- CoSb2O4 (P42/m, no. 84), calculated at 600 K: r²SCAN+U phonon frequency below which 50% of the heat is carried for a grain size of 100 nm 52 cm⁻¹, phonon frequency below which 90% of the heat is carried for a grain size of 100 nm 325 cm⁻¹
- Nb3Ru5B2 (P4/mbm, no. 127), holes: r²SCAN+SOC (remark: The undoped crystal's own electrons and holes change the coefficient by 10 μV/K or more up to 10²¹ per cm³ at 300 K, up to 10²¹ at 600 K and up to 10²¹ at 900 K, and the second set's often at heavier doping and lower temperature too. Those values hang on the overlap, and on giving electrons and holes the same relaxation time. r2SCAN can close a real gap) thermoelectric power at 600 K and a carrier density of 1e+18 cm⁻³ 8 μV K⁻¹, thermoelectric power at 600 K and a carrier density of 1e+19 cm⁻³ 8 μV K⁻¹, thermoelectric power at 600 K and a carrier density of 1e+20 cm⁻³ 8 μV K⁻¹, thermoelectric power at 600 K and a carrier density of 1e+21 cm⁻³ 7 μV K⁻¹
- BaSr(SeO3)2 (R-3, no. 148), electrons as charge carriers: r²SCAN+SOC thermoelectric power at 300 K and a carrier density of 1e+18 cm⁻³ -729 μV K⁻¹, thermoelectric power at 300 K and a carrier density of 1e+19 cm⁻³ -531 μV K⁻¹, thermoelectric power at 300 K and a carrier density of 1e+20 cm⁻³ -333 μV K⁻¹, thermoelectric power at 300 K and a carrier density of 1e+21 cm⁻³ -138 μV K⁻¹
- Janus SnSeS (P3m1, no. 156): r²SCAN+rVV10 and r²SCAN maximum thickness-shear-mode (TSM) coupling coefficient k² 0.3 %, largest effective transverse piezoelectric coefficient of a clamped film 0.20 C m⁻², highest piezoelectric harvester figure of merit 0.24 GPa